Simulation summary

formula; space group; system; functional; remark; valence band maximum below the vacuum level [eV]
PbZnTe2; No. 160; atomically thin sheet, 2 layers; DFT (LDA); doubtful; 5.48